First-principles data

Compound & Symmetry & Case & Functional & Remark & Result \\
\hline
hexagonal lanthana & - & vacancy-Sr pair (V$_{La}$–Sr$_{La}$) & r2SCAN & Sr_La–v_La(+1) can rearrange into a lower defect; the host may rearrange around Sr_La–v_La(+1); a lower state of Sr_La–v_La(+1) may be missing; the host may rearrange around Sr_La–v_La(0) & donor level (0/+1) above E$_{v}$ 0.33 eV \\
yttrium pentaphosphate (YP$_{5}$O$_{14}$) & C2/c & F substitutional on O (F$_{O}$), site (0.08, 0.07, 0.09), multiplicity 8, Wyckoff letter f & DD-RSH-CAM & - & transition level (-1/+1) above E$_{v}$ 6.56 eV; transition level (-1/+1) below E$_{c}$ 3.79 eV \\
gallium nitride (GaN) & - & F-C pair (F$_{i}$–C$_{N}$) & HSE06 & C_N–F_i(+1) can rearrange into a lower defect; the host may rearrange around C_N–F_i(+1); C_N–F_i can rearrange into a lower defect; the host may rearrange around C_N(+3); F_i can rearrange into a lower defect & pair binding energy (isolated defects minus complex) for p-type limit, E$_{F}$ = E$_{v}$ 1.86 eV \\
InGaAs2 & I-42d & (110) surface, ending in As over InGa & r2SCAN+rVV10 & - & isotropic part of the surface stress tensor (positive for tension) 0.6 N/m \\
beta-MgMoO4 & C2/m & (001) surface, ending in O (out of MgO) over Mo, from the bulk band edges & HSE06 & - & electron affinity (EA) 4.06 eV \\
GaTa$_{2}$C MAX phase & P6$_{3}$/mmc & (10-10) slab, top layer half a plane of C, then Ta$_{2}$Ga & r2SCAN & - & isotropic part of the surface stress tensor (positive for tension) 1.4 N/m \\
Li$_{2}$Mg$_{2}$S$_{3}$O$_{12}$ & Pbcn & C substitutional on O (C$_{O}$), Wyckoff 8d, x = 0.18, y = 0.17, z = 0.74 & r2SCAN with HSE06 band edges & further charges may be stable & number of unpaired electrons (q = +1) 1; number of unpaired electrons (q = 0) 0.00; number of unpaired electrons (q = -1) 1; number of unpaired electrons (q = -2) 0.00 \\
AlGa$_{2}$Sb$_{3}$ & I-4m2 & (116) slab, top layer AlGa2Sb3, then AlGa2Sb3, from the bulk band edges & HSE06 & - & electron affinity (EA) 3.74 eV \\